RPBE//rev-vdW-DF2 run on reaction Ta((CH3)3CN)(N(CH3)2)3(g) + 6 Al(CH3CH(CH2)CH3)3(g) → Al3Ta(s) + 3 Al(CH3CH(CH2)CH3)2(N(CH3)2)(g) + (CH3)3CNH2(g) + 5 CH3CH(CH3)CH3(g) + 7 CH3C(CH2)CH3(g) (remark: this method missed its lab check, putting depositions too far uphill) finished: electronic energy of reaction = -2.72 eV, ΔG_rxn (200 °C, each gas at 1 bar) = -9.46 eV, ΔG_rxn (300 °C, each gas at 1 bar) = -10.79 eV, ΔG_rxn (400 °C, each gas at 1 bar) = -12.11 eV
rev-vdW-DF2 run on SiH3 on Ru(0001) with 5.9 preadsorbed O atoms per nm², slab cell with a surface area of 1.02 nm² (remark: this method missed its lab check on clean surfaces) finished: formation energy referenced to gas-phase SiH4 and H2 = -2.01 eV, shift in adsorption energy vs. the clean surface (positive if weaker) = 0.59 eV
r²SCAN run on amorphous In-Ga oxide (In:Ga = 2:1), Ga atom (bonded to 4 O; 3.43 Å from the defect) at an O vacancy (charge +2; the missing O was bonded to 2 In and 2 Ga; nearest metals Ga at 2.2 Å, In at 2.6 Å, In at 2.7 Å, Ga at 2.7 Å and Ga at 3.4 Å) (remark: such values missed their lab check; a learned potential made the glass) finished: ⁷¹Ga quadrupole coupling constant (C_Q) = 13.5 MHz, quadrupolar asymmetry parameter η_Q = 0.56
r²SCAN+rVV10 run on bulk solid PbF2 [Fm-3m], etch reaction PbF2(s) + Hacac(g) → PbF(acac)(g) + HF(g) finished: net reaction energy per atom removed = 2.19 eV
r²SCAN run on interstitial Y in a-SiN:H with 20 at.% H, for q = +2, averaged over cells with only the lowest-energy site of each counted (remark: the glass is a bond-switching model; charge or spin leaves the guest in some cells) finished: Bader effective charge of Y, positive for electron loss = 2.17 e, total magnetic moment = 1 μ_B
PBE0-D3(BJ)/SMD//B3LYP-D4 with no outer waters run on aqueous conversion of [Ag(HSO4)(H2O)3] (roughly tetrahedral, singlet, ligand bound by 1 sulfuryl O, protonated at sulfuryl O) to [Ag(HSO4)(H2O)2] (T-shaped, singlet, ligand bound by 1 sulfuryl O, protonated at sulfuryl O), balanced by liquid water; ligand, in any protonation state: sulfate (remark: not checked against measurements) finished: standard ΔG at 25 °C = 0.7 kJ/mol
r²SCAN ΔSCF on r²SCAN+rVV10 geometries run on OH-terminated α-cristobalite SiO2(101) bearing 4.9 single Si–OH groups per square nanometer, Al atom (bonded to 3 C, and to O of the surface) of intact adsorbed AlEt3, adsorption density 0.61 nm⁻² (remark: its lab check passed, but had no case like this; its calibration, in a metal, may not carry over) finished: Al 2p3/2 BE (vs. E_vac of the adsorbate-free surface, one-point calibration to experiment) = 77.53 eV
ωB97X-D3(BJ) run on exchange reaction TiBr4(g) + Al(CH3)3(g) → Ti(CH3)Br3(g) + Al(CH3)2Br(g) finished: ΔS_TS (298 K, 1 bar, singlet, step 1 of 2, vs. separated reactants) = -172.2 J/(mol K), ΔE_ZPE (separated reactants → transition state of singlet step 1 of 2) = 5.2 kJ/mol
r²SCAN+rVV10 run on shorted ZrO2 FeCAP (Pca21 phase, (001) orientation) with RuAl(110) on both sides, 8-cation-layer film, RuAl (CsCl structure) strained to the film lattice, abrupt monodomain model, polarization referenced to the cubic fluorite phase and pointing from the first layer to the last (remark: not checked against measurements) finished: mean cation Bader charge q_Bader in cation plane 1 = 2.51 e, mean cation Bader charge q_Bader in cation plane 2 = 2.68 e, mean cation Bader charge q_Bader in cation plane 3 = 2.68 e, mean cation Bader charge q_Bader in cation plane 4 = 2.68 e, mean cation Bader charge q_Bader in cation plane 5 = 2.68 e, mean cation Bader charge q_Bader in cation plane 6 = 2.68 e
PBE0-D3(BJ)//ωB97X-D3(BJ) run on gas-phase dissociative ionization e⁻ + Zr(CH2SiMe3)Cl3 → Zr(CH2SiMe3)Cl2⁺ (rearranged) + Cl + 2 e⁻ (remark: not checked against measurements) finished: thermochemical threshold E_th(0 K) = 10.95 eV
ωB97M-V//ωB97X-D3(BJ) run on gas-phase ion-pair formation e⁻ + SnCl4(py) → SnCl4⁻ + pyridine⁺ + e⁻, py: pyridine (remark: not checked against measurements) finished: thermochemical threshold E_th(0 K) = 7.35 eV
ωB97M-V//ωB97X-D3(BJ) run on vapor-phase elimination of atomic O from ReO(NH2) to give Re(NH2) (remark: not checked against measurements) finished: bond dissociation energy at 0 K = 6.61 eV
LC-ωPBE-D3(BJ)/SMD//B3LYP-D4 run on Si–N scission reaction between F⁻ and a water-solvated silicon nitride cluster (Si(OH)3-N(SiH3)2), 3 additional explicit H₂O, etchant at 1 mol L⁻¹, associative reaction path (remark: this method missed its lab check) finished: free energy of the pre-reaction complex with respect to the isolated reactants at 25 °C = 16.4 kJ/mol, first transition-state free energy referenced to the reactants at infinite separation (silicon–fluorine bond formation, 25 °C) = 48.5 kJ/mol, free-energy difference at 25 °C (first intermediate, an adduct, minus separated reactants) = 34.3 kJ/mol, Gibbs energy ΔG of transition state 2 (transfer of hydrogen) relative to the infinitely separated reactants at 25 °C = 83.6 kJ/mol, free energy of intermediate 2 (an adduct) with respect to the isolated reactants at 25 °C = 82.8 kJ/mol, Gibbs energy ΔG of the post-reactive complex relative to the reactants at infinite separation (25 °C) = 14.4 kJ/mol
r²SCAN run on amorphous oxide of In and Zn in the atomic ratio 2:1, In atom (neighbours O at 2.13, 2.13, 2.17, 2.21, 2.23 and 2.45 Å; nearest metal In at 3.13 Å; 2.57 Å from the defect) at interstitial H (charge 0; as H on metal; nearest metals Zn at 1.8 Å, Zn at 1.9 Å, Zn at 2.4 Å, In at 2.6 Å and In at 2.9 Å) (remark: a learned potential made the glass; the structure isn't a minimum in HSE06; this form is never the stable one in HSE06) finished: s-like net spin within the atom's PAW radius = -0.002 electrons, p-projected spin density integrated over the atomic PAW sphere = -0.001 electrons, n_d↑ − n_d↓ in the atom's PAW sphere = 0.001 electrons
ωB97M-V//ωB97X-D3(BJ) run on the gas-phase dissociative electron attachment e⁻ + C6H5Br → Ph + Br⁻, parent molecule: bromobenzene (remark: not checked against measurements) finished: thermochemical threshold E_th(0 K) = 0.24 eV
transition-state theory on HSE06-D3(BJ)//r²SCAN+rVV10 run on amorphous InGaZnO4 with 6.9 OH/nm², reaction MoO2Cl2 → MoO2Cl* + Cl* at a full inhibitor layer of butanethiol (bound by BuSH + OH* → C4H9S* + H2O; 5.2 per nm²), less one molecule per cell,, surface cell area 1.16 nm², p = 10 Pa (remark: not checked against measurements; from a constrained structure, not a true saddle; one patch of a glass that a learned potential made; the product can fall back, so it assumes a further step that takes 1 s; the slab has a lower form; the top may be a constrained point on the way into the layer; with estimated vibrations) finished: log10 of net reaction events per site per second at 250 °C, disregarding competing reactions = -2.0, log10 of net reaction events per site per second at 400 °C, disregarding competing reactions = -4.5, log10 of net reaction events per site per second at 550 °C, disregarding competing reactions = -6.0
ωB97M-V//ωB97X-D3(BJ) run on gas-phase dissociation SnCl3(acac)⁺ → SnCl3⁺ + acac, acac: acetylacetonato (remark: not checked against measurements) finished: ΔE of dissociation at 0 K = 2.82 eV
LAK run on Ca1 Zn2 [Imma], r2SCAN-optimized geometry with lattice parameters a < b < c finished: specific Sharvin conductance, (001) plane = 0.497 ×10¹⁵ S/m², specific Sharvin conductance, (100) plane = 0.527 ×10¹⁵ S/m², specific Sharvin conductance, (010) plane = 0.473 ×10¹⁵ S/m², specific Sharvin conductance, (110) plane = 0.509 ×10¹⁵ S/m², specific Sharvin conductance, (101) plane = 0.523 ×10¹⁵ S/m², specific Sharvin conductance, (011) plane = 0.491 ×10¹⁵ S/m²
transition-state theory on r²SCAN+rVV10 with PBEsol's prefactor run on a single Mo adatom at a B step (with a triangular microfacet) of Rh(111) (remark: this method missed its lab check on barriers; the adatom is metastable, as it's lower once it enters or rearranges the surface; the slab's magnetism may be an artefact; the prefactor is assumed, and may be tenfold off; only a scale, as the barrier is under 3 kT) finished: interlayer mass-transport rate per path, exchange mechanism, downward, at 25 °C = 3.9e+11 s⁻¹, interlayer mass-transport rate per path, exchange mechanism, downward, at 100 °C = 6e+11 s⁻¹, interlayer mass-transport rate per path, exchange mechanism, downward, at 250 °C = 9.8e+11 s⁻¹, interlayer mass-transport rate per path, exchange mechanism, downward, at 400 °C = 1.3e+12 s⁻¹
ωB97M-V//r²SCAN+rVV10 run on (0001) surface of LaF3, reaction La* + F* + Hacac(g) → La(acac)* + HF(g) at a top La atom (originally bonded to 9 F), 1.33 nm² slab cell (remark: not checked against measurements) finished: energy change on ligand uptake = -0.13 eV
HSE06 on r²SCAN+rVV10 geometries run on Mg-doped wurtzite ZnO with Mg on 50% of cation sites, film orientation (0001), -3% biaxial strain, Zn24Mg24O48 simulation cell, one quasi-random structure (remark: this method missed its lab check) finished: calculated band gap (counting any defect levels) = 3.7 eV
HSE06 on r²SCAN geometries run on a-In–Ga–Zn–O with cation ratio In:Ga:Zn = 2:3:1, In atom (neighbours O at 2.08, 2.09, 2.14 and 2.31 Å; H at 2.07 Å; nearest metal Ga at 2.95 Å; 1.93 Å from the defect) at an O vacancy holding one H (charge 0; as H on metal; the missing O was bonded to 1 In and 2 Ga; nearest metals Ga at 1.9 Å, In at 1.9 Å, Ga at 2.1 Å, Ga at 3.1 Å and Ga at 3.6 Å) (remark: not checked against measurements; a learned potential made the glass; this method's Ga and In couplings were 30 to 70% too small in two measured radicals; the isotropic part lacks core polarization; this form is never the stable one in HSE06) finished: isotropic part of the ¹¹⁵In hyperfine tensor = 1437 MHz, principal hyperfine parameter A_ii of ¹¹⁵In (smallest in magnitude) = 1395 MHz, ¹¹⁵In HFCC (intermediate-magnitude principal component) = 1400 MHz, largest-magnitude principal value of the ¹¹⁵In hyperfine tensor = 1516 MHz
r²SCAN+rVV10 run on monoclinic (P21/c) Hf0.5Zr0.5O2 with Mg on 3.12% of the cation sites and compensating vacancies on 1.56% of the O sites, stress-free, one quasi-random Zr16Hf15MgO63 cell finished: mean static dielectric constant at fixed strain = 18.2, smallest eigenvalue of the static ε_r tensor at zero strain change = 15.1, median principal value of the static relative permittivity tensor, constant strain = 19.0, greatest principal value of the static relative permittivity tensor at zero strain change = 20.5
ωB97M-V//r²SCAN+rVV10 run on amorphous Si3N4 with 4.3 NH2 and 4.3 NH per nm², carrying the product of N-H* + Ru(EtCp)2 → N-Ru(EtCp)* + EtCpH, reaction Ru(EtCp)* + H2 → RuH(EtCp)* + H* (with that H on an atom that held the fragment), in-plane cell area 1.16 nm² (remark: not checked against measurements; its edge-sharing tetrahedra may be unusually reactive; one patch of a glass that a learned potential made; the precursor's own reaction is doubtful; the reference surface relaxed to a lower form; the slab has a lower form) finished: saddle-point energy relative to the isolated reactants = 0.27 eV, E(adsorbed products) − E(separated reactants) = -0.60 eV